Computed values

1. In2B5P2Sb5 (Cm): PET-OMat-S (machine-learned potential) ΔH_f 0.36 eV per atom
2. ZrCaNa2O4 (P1): DFT-r2SCAN (remark: doubtful: it includes the strain energy of another functional's geometry) ΔH_f -2.92 eV per atom
3. Ba3HfSn2O9 (P4/mmm): SevenNet-0+D3(BJ) (machine-learned potential) ΔH_f -2.75 eV per atom
4. Fe9DyGe4 (I4/mcm): DFT-PBE ΔH_f -0.19 eV per atom
5. Al2Zr2HfN5 (R-3m): PET-MAD-S 1.6 (machine-learned potential) ΔH_f -1.61 eV per atom
6. VWO4 (Cmmm): DFT-PBE ΔH_f -2.15 eV per atom
7. Ga2Sc3N5 (I4/mmm): PET-OMAD-S (machine-learned potential) ΔH_f -1.27 eV per atom
8. SiPb (P6_3/mmc): DFT-PBE ΔH_f 0.58 eV per atom
9. LaScAl2O6 (P4/mmm): DFT-PBE ΔH_f -3.08 eV per atom
10. NiAs (Cmc2_1): PET-OMat-S (machine-learned potential) (remark: doubtful) ΔH_f -0.28 eV per atom [experimental value: NiAs (hexagonal, P63/mmc): formation enthalpy -72 kJ/mol (298 K)]
11. HfZrPb2O6 (P4/mmm): SevenNet-l3i5 (machine-learned potential) ΔH_f -2.46 eV per atom
12. SnFe2PbO6 (P4/mmm): DFT-PBEsol ΔH_f -1.19 eV per atom
13. SnGe2Si3N8 (Pm): DFT-PBE ΔH_f -0.38 eV per atom
14. cubic ZrPbO3: MACE-MPA-0+D3(BJ) (machine-learned potential) ΔH_f -2.59 eV per atom
15. TiHfSiGe (Pm): DFT-PBE ΔH_f -0.68 eV per atom
16. GaIn3N4 (Cm): DFT-PBEsol (remark: doubtful) ΔH_f -0.10 eV per atom